First-principles data

hexagonal lanthanum oxysulfide, +2.4% uniaxial strain along [0001] by PBEsol -> computed minimum vertical band gap 2.998 eV
C40 VSi2 (P6222), +1% biaxial strain in the (0001) plane by PBEsol -> ε_zz (z normal to the (0001) plane) -0.315 %
NbIrCoNi (Pmmm) by PBEsol -> magnetic moment 0.1 μ_B/atom
MgZnSn2O6 (Cm, #8) by MACE-MPA-0 (machine-learned potential) (remark: without LO-TO splitting) -> highest Γ-point phonon frequency 624 1/cm
ScAlN2 (Cm, #8), -1% biaxial strain in the (010) plane by PBE -> m_h* (harmonic average over directions) 2.981 m0, strain energy E_s 2.023 meV atom⁻¹, avg. in-plane stress (+ = tension) -2.453 GPa
As4SeS (P-3m1) by PBE+D3 (remark: doubtful: it includes the strain energy of another functional's geometry) -> ΔH_f 0.0 eV/atom
TlBi (P4/mmm, #123) by vdW-DF -> volume 36 Å^3/atom
LiNbO3 (C2/m), +1.6% uniaxial strain along [010] by LDA -> m_h* (harmonic average over directions) 1.329 m0, strain energy E_s 1.494 meV atom⁻¹, σ (uniaxial, tension positive) 2.701 GPa
beta-lead(II) fluoride by r²SCAN -> ε_s 31 [observed: static permittivity 29.3 (cubic, temperature doubtful, printed as about 20 K)]
BaSi6N8 (Imm2, #44), +1% biaxial strain in the (100) plane by r²SCAN -> volume 12 Å^3/atom
2H-copper gallium oxide (P6_3/mmc, #194), -1% biaxial strain in the (11-20) plane by PET-OMAD-S (machine-learned potential) -> strain energy E_s 2.654 meV atom⁻¹, avg. in-plane stress (+ = tension) -3.952 GPa
Zr4Ge3Sn (P3m1, #156), +1.2% biaxial strain in the (0001) plane by PET-OMat-S (machine-learned potential) -> volume 23 Å^3/atom
PbTl2C2 (P-3m1, #164) by LDA (remark: doubtful: it includes the strain energy of another functional's geometry) -> ΔH_f 1.6 eV/atom
CaCeFe2O6 (R32, #155), at 2 GPa by PBEsol+U -> DOS near E_F (about ±0.2 eV) 0.236 states/eV per atom, spin polarization near E_F 100 %, largest single-site spin moment (m_max) 4.231 μB
Ti2CN (Pmmn), +0.8% uniaxial strain along [010] by PET-OMat-S (machine-learned potential) -> volume 10 Å^3/atom
GaAl5N3P3 (Cm, #8), +1% biaxial strain in the (001) plane by PBEsol -> volume 15 Å^3/atom